optB88-vdW//r2SCAN+rVV10 gives the reaction MoCl5 → MoCl4* + Cl* at a full inhibitor layer of methanethiol (bound by MeSH → CH3S* + ½ H2; 7.8 per nm²) on bare Mo(110) (1.54 nm² cell) (remark: not checked against measurements; an unconfirmed saddle) a transition-state energy (relative to the separated reactants) of -0.83 eV.
ωB97X-D3(BJ) gives the pre-reactive complex for gas-phase ligand exchange between MoO2Cl2 and AlH(CH3)2 to form MoH(O)2Cl and Al(CH3)2Cl (singlet) a Al-Cl distance (bond that the reaction forms) of 3.83 Å and a Al-Cl Mayer bond order (bond that the reaction forms) of 0.00.
transition-state theory on rev-vdW-DF2//r2SCAN+rVV10 gives 3-hexyne adsorbed on amorphous TiO2 with 4.1 OH per nm² (1.46 nm² cell) (remark: not checked against measurements; one patch of a glass that a learned potential made) a Arrhenius activation energy of molecular desorption (250 °C) of 0.72 eV, a log10 of the rate constant of molecular desorption in s⁻¹ (150 °C) of 8.3, a log10 of the rate constant of molecular desorption in s⁻¹ (250 °C) of 10.0, a log10 of the rate constant of molecular desorption in s⁻¹ (350 °C) of 11.1 and a log10 of the rate constant of molecular desorption in s⁻¹ (450 °C) of 11.9.
PBEsol gives Al-doped m-Hf0.5Zr0.5O2 (P21/c), 12.5 cat% Al, with 3.12% compensating O vacancies (clamped to the polar phase's (111) plane at -2% biaxial strain, in its own lowest orientation, one quasi-random Hf14Zr14Al4O62 cell) (remark: not checked against measurements; the monoclinic phase is strongly distorted) a mean static permittivity (at fixed strain) of 21.5, a static permittivity normal to the film (at fixed strain, with its long axis at about 55° to the film's normal, its twofold axis at about 55° to the film's normal and the normal within its acute angle) of 19.4, a mean optical permittivity of 4.89, a lowest principal static permittivity (at fixed strain) of 16.2, a middle principal static permittivity (at fixed strain) of 21.8 and a highest principal static permittivity (at fixed strain) of 26.6.
PBEsol predicts that randomly distributed substitutional Cu on Ir sites in cubic iridium (Fm-3m) (2.9 per 100 lattice sites) has a density of 22.3 g/cm³ and a volume change from the perfect crystal with as many sites (uncertain by 0.5 points or more) of -0.4 %.
rev-vdW-DF2 predicts that *Mo(H2O)(NH) → *Mo(NH) + *H2O on β-Mo2N(001) (Mo/N-terminated) (remark: this method puts whole depositions too far uphill; the program warned about an electronic state) has a reaction energy (each species adsorbed separately) of 0.31 eV.
PBE0-D3(BJ)//ωB97X-D3(BJ) gives gaseous WO2(NH2) (name: amidodioxotungsten) (remark: not checked against measurements) a vertical ionization energy of 9.29 eV, an adiabatic ionization energy of 8.64 eV, a vertical electron affinity of 1.60 eV, an adiabatic electron affinity of 1.72 eV and an anion vertical detachment energy of 1.83 eV.
optB88-vdW//rev-vdW-DF2 gives the reaction 2 Ru(chd)(CO)3(g) + 6 SiH3Cl(g) → Ru2Si3(s) + 2 chd(g) + 3 SiCl2(g) + 6 CO(g) + 9 H2(g) (chd: 1,3-cyclohexadiene) (remark: this method missed its lab check, putting depositions too far uphill) an electronic reaction energy of 6.26 eV, a reaction free energy with each gas at 1 bar (200 °C) of -1.99 eV, a reaction free energy with each gas at 1 bar (300 °C) of -3.54 eV and a reaction free energy with each gas at 1 bar (400 °C) of -5.08 eV.
r2SCAN+rVV10 gives Mo_4 on H-terminated α-cristobalite SiO2(101) (Si-H density 4.9 nm⁻²) (lowest flat-lying form) (remark: the flat form may be barely stable, or a saddle; the flat form isn't level) a shortest Mo-Mo distance within the cluster of 2.10 Å, a shortest distance to a surface H atom of 2.28 Å, a net Bader charge on the cluster of 0.18 e, a net Hirshfeld spin moment on the cluster of 0.1 μB and an adhesion energy against the free cluster frozen in this shape (positive if bound) of 0.84 eV.
PBE0-D3(BJ)//ωB97X-D3(BJ) predicts that the gas-phase dissociative ionization e⁻ + SiMe2(OH) → SiMe2⁺ + OH + 2 e⁻ (remark: not checked against measurements) has a thermochemical threshold energy at 0 K of 11.92 eV.
ωB97M-V//ωB97X-D3(BJ) gives the gas-phase ion-pair formation e⁻ + CF3NO → CF2NO⁺ (much stretched) + F⁻ + e⁻ (parent molecule: trifluoronitrosomethane) (remark: not checked against measurements; a ground state's spin is unsure; DFT may falsely share the charge between the ion's pieces) a thermochemical threshold energy at 0 K of 10.50 eV.
r2SCAN predicts that an O atom (bonded to 3 In and 1 Zn; 3.48 Å from the defect) at interstitial H (charge -1; as H on metal; nearest metals Ga at 1.6 Å, Zn at 1.9 Å, Zn at 2.3 Å, In at 3.0 Å and Zn at 3.2 Å) in non-crystalline In–Ga–Zn oxide with [In]:[Ga]:[Zn] = 1:1:2 (remark: such values missed their lab check; a learned potential made the glass; usually not the lowest form at this charge; includes a lasting rearrangement of the glass) has a quadrupole coupling C_Q of ¹⁷O of -1.47 MHz and a field-gradient asymmetry η of 0.83.
r2SCAN + transition-state theory with r2SCAN vibrations gives Al3Ta (I4/mmm) (0.2 at.% excess Al, D022 structure) (remark: this method missed its lab check on diffusion in compounds; a lower path may exist) a Arrhenius activation energy at 300 °C of the net-transport (not tracer) diffusivity of whole formula units (along c) of 5.69 eV, a log10 of the net-transport (not tracer) diffusivity of whole formula units in cm²/s at 100 °C (along c) of -76.3, a log10 of the net-transport (not tracer) diffusivity of whole formula units in cm²/s at 300 °C (along c) of -49.5, a log10 of the net-transport (not tracer) diffusivity of whole formula units in cm²/s at 400 °C (along c) of -42.1, a prefactor of the net-transport (not tracer) diffusivity of whole formula units (along c) of 4 cm²/s and an activation volume of the net-transport (not tracer) diffusivity of whole formula units (along c) of 1.38 atomic volumes.
HISS gives an Ga3≡N• dangling bond near the Si3N4/polar GaN interfaces (1.0 Å into the GaN from interface 2, the N face, (000-1), of GaN against Si3N4) (remark: one site in one model; the same calculation in HSE06 failed its lab check on Si and SiC) a transition level above valence band of GaN (0/-1) of 1.78 eV.
rev-vdW-DF2 predicts that NO on Ni-terminated delta-Ni2Si(100) (axes b < a < c) has a zero-point energy change on adsorption of 0.07 eV, a net Bader charge on the adsorbate of -0.23 e, a work function change on adsorption (one adsorbate per 1.05 nm²) of -0.09 eV and a highest harmonic wavenumber of the adsorbate of 1815 cm-1.
HSE06 on r2SCAN geometries gives an added Ag atom in a-Si:H (H content 10 at.%) (charge 0, mean over cells) (remark: not checked against measurements; a learned potential made the glass; charge or spin leaves the guest in some cells; a saddle is unconfirmed; an electronic state is unsure) a barrier to migrate 10 Å from its lowest site of 1.44 eV.
rev-vdW-DF2//r2SCAN+rVV10 gives the removal of one surface atom as Cu(g) on initially bare Cu(110), after adsorbing 5.6 Br per nm² (0.72 nm² cell) (remark: not checked against measurements; an upper bound) a removal energy (at the easiest site found, with any ligands taken from the surface) of 4.01 eV.
rev-vdW-DF2 predicts that SiCl2* on Co/Si-terminated CoSi(100) has a shortest bond from adsorbate Cl to surface Co of 2.38 Å, a shortest bond from adsorbate Si to surface Co of 2.26 Å, a shortest bond from adsorbate Si to surface Si of 2.57 Å and a longest Cl-Si bond length within the adsorbate of 2.27 Å.
ωB97X-D3(BJ) gives gaseous TaCl2 (name: tantalum dichloride) (remark: a ground state's spin is unsure) a Hirshfeld charge on the Ta atom of 0.37 e, a Hirshfeld charge on each Cl atom of -0.18 e, a Hirshfeld spin population on the Ta atom of 2.94 and a Hirshfeld spin population on each Cl atom of 0.03.
optB88-vdW//rev-vdW-DF2 gives the reaction AlH2(Cp)* → AlH2* + (Cp)* on Al-terminated θ-CuAl2(001) (remark: the same calculation in rev-vdW-DF2 missed its lab check) an activation barrier from the adsorbed reactant of 0.15 eV and an energy of the transition state relative to the gas-phase reactant of -1.61 eV.
HISS gives Rh at the Hf position in monoclinic hafnium(IV) oxide (net spin 2 μB at charge +1 and 1 μB at charge 0) (remark: the spin is unsure; such values missed their lab check) a relaxation energy (charge +1, from the geometry of charge 0) of 0.86 eV, a Huang Rhys factor (charge +1, from the geometry of charge 0) of 24, an effective phonon energy (charge +1, along the +1/0 configuration coordinate) of 28 meV, a relaxation energy (charge 0, from the geometry of charge +1) of 0.98 eV, a Huang Rhys factor (charge 0, from the geometry of charge +1) of 25 and an effective phonon energy (charge 0, along the +1/0 configuration coordinate) of 32 meV.
PBE0-D3(BJ)//ωB97X-D3(BJ) predicts that electron-impact cracking of MoO2I gas to MoO2⁺ + I + 2e⁻ (remark: not checked against measurements) has a thermochemical threshold energy at 0 K of 11.89 eV.
r2SCAN gives the Mo adatom on Mo/Si-terminated A15 Mo3Si(211) (ideal cut, lowest-energy termination) (remark: this method missed its lab check on pure metals' adatoms; this ideal face wouldn't be stable in equilibrium) a migration barrier (along [01-1]) of 1.77 eV, an activation energy of diffusion, formation plus migration (along [01-1], stoichiometric crystal at 300 °C) of 2.64 eV, a migration barrier (across [01-1]) of 1.45 eV, an activation energy of diffusion, formation plus migration (across [01-1], stoichiometric crystal at 300 °C) of 2.32 eV and a migration barrier counted from the lowest metastable state on its path (across [01-1]) of 0.78 eV.
optB88-vdW//rev-vdW-DF2 gives the reaction CH3NH2* → CH3NH* + H* on Al/Ir-terminated IrAl(110) (remark: not checked against measurements) a reaction energy (each species adsorbed separately) of -0.16 eV.
HSE06 (relaxed in HSE06) gives a substitutional nitrogen impurity (N_O) in low-density (5.53 g cm⁻³) amorphous InGaZnO4 (at an O site originally bonded to Ga at 1.87 Å, In at 2.11 Å, In at 2.24 Å, In at 2.42 Å) (remark: a learned potential made the glass; not checked against measurements, and a related check on crystals missed; one site in one model) a reaction energy of filling the O vacancy (negative if favourable) (from ½N2, charge 0 when empty and -1 when filled, Fermi level at the conduction band minimum) of 0.31 eV and a reaction energy of filling the O vacancy (negative if favourable) (from ½N2, charge +2 when empty and -1 when filled, Fermi level at the conduction band minimum) of 0.14 eV.
LAK on r2SCAN geometries gives a Ga atom (bonded to 4 O; 3.37 Å from the defect) at interstitial H (charge +1; as a hydroxyl; nearest metals Zn at 2.5 Å, In at 2.6 Å, Ga at 2.6 Å, In at 3.3 Å and Ga at 3.4 Å) in amorphous In-Ga-Zn oxide (In:Ga:Zn = 4:2:3) (remark: such values missed their lab check; a learned potential made the glass; includes a lasting rearrangement of the glass) a quadrupole coupling C_Q of ⁷¹Ga of -21.6 MHz.
LC-ωPBE-D3(BJ)/SMD//B3LYP-D4 with no outer waters predicts that the aqueous-phase ligand exchange between [CrO2(OH)2] and H4SiO4 yielding [CrO2(H3SiO4)(OH)] + H2O (ligand, in any protonation state: silicate) (remark: not checked against measurements, and ωB97M-V/SMD's mean absolute error on binding constants is 8.1 log units) has a log10 of the equilibrium constant at 25 °C of -0.7.
HSE06 gives oxygen interstitial (O_i) in a-In-Ga-Zn-O with In:Ga:Zn = 10:1:1 (at a site where it rests at charge 0 as a peroxide ion, with O bonded to In at 2.29 Å, In at 2.37 Å, and O bonded to Zn at 2.07 Å, In at 2.18 Å, In at 2.30 Å, Fermi level at the conduction band minimum, against ½O2) (remark: a learned potential made the glass; not checked against measurements, and a related check on crystals missed; one site in one model) a formation energy (charge 0) of 1.13 eV and a formation energy (charge -2) of -0.16 eV.
r2SCAN+rVV10 gives substitutional Mo on the W site in freestanding 2H-WS2 monolayer (remark: a lower bound, as the guest's own compounds aren't counted; not checked against measurements) a formation energy when neutral (W-rich, with Mo from bcc Mo) of -0.25 eV and a formation energy when neutral (S-rich, with Mo from bcc Mo) of -2.80 eV.
DD-RSH-CAM gives an interstitial Pd atom in m-zirconium(IV) oxide a distance from the Pd atom to its nearest neighbour, O (charge +4) of 1.95 Å, a distance from the Pd atom to its nearest neighbour, O (charge +2) of 1.97 Å, a distance from the Pd atom to its nearest neighbour, O (charge +1) of 2.10 Å and a distance from the Pd atom to its nearest neighbour, O (charge 0) of 2.08 Å.
HISS gives a Si dangling bond (backed by two O and one Si) with added H near the interface of SiO2 on Si0.75Ge0.25(110) strained to Si (1.4 Å into the amorphous SiO2 from interface 1) (remark: one site in one model; a lower structure may be missing; the same calculation in HSE06 missed its lab check) a passivation reaction energy (negative if exothermic) exchanging atoms with H2 molecules (Fermi level at mid-gap of Si0.75Ge0.25) of -1.62 eV.
r2SCAN+rVV10 gives wurtzite GaN with Sb on 25% of the cation sites (stress-free, one quasi-random Ga36Sb12N48 cell, uniform polarization reversal through the layered hexagonal structure) (remark: an electronic state is unsure) a mean travel of the anions relative to the cations of 1.357 Å and an effective charge of an anion over its travel of -2.87 e.